Within DFT (PBEsol), Fe5 Si3 (space group I4/mcm) is found to have a largest atomic magnetic moment of 1.88 μB, a net magnetization of 0.00 T, an abs((N_↑ − N_↓)/(N_↑ + N_↓)) at EF of 0.00 % and an energy advantage of parallel spin alignment over the best alternative arrangement of -8 meV per magnetic atom. In the lab, Fe5 Si3 (D8_8 (Mn5Si3 type), P63/mcm) shows an ordered moment of 1.05 μB (for Fe, 0 K, 4d site). In the lab, Fe5 Si3 (P63/mcm) shows a saturation magnetisation of 0.75 T. Within r²SCAN+rVV10, MgBeS2 (space group I-42d) is found to have a crystallographic density Dx of 2.24 g cm⁻³, an energy above the convex hull of competing phases of 76 meV/atom and an E_coh of 4.36 eV atom⁻¹. Within r2SCAN meta-GGA, Cu3 La1 O6 (space group Imma) is found to have a crystallographic density Dx of 5.57 g cm⁻³, an energy above the convex hull of competing phases of 100 meV/atom and an E_coh of 4.62 eV atom⁻¹. Ba2 Ir1 Na1 O6 (space group Fm-3m) was studied in r2SCAN meta-GGA, where its largest atomic magnetic moment equals 0.73 μB, its net magnetization equals 0.00 T, its abs((N_↑ − N_↓)/(N_↑ + N_↓)) at EF equals 0.00 % and its energy advantage of parallel spin alignment over the best alternative arrangement equals -15 meV per magnetic atom.